Calculated properties

We ran DFT-r2SCAN on a Co substitutional on In (Co_In) in c-In₂O₃ (In(S₆) site, q = 0) and found that its Co self-force constant along the softest principal axis is 20.1 eV/Å², its on-site IFC of Co (intermediate axis) is 21.3 eV/Å² and its largest eigenvalue of the on-site force-constant matrix of Co is 21.3 eV/Å².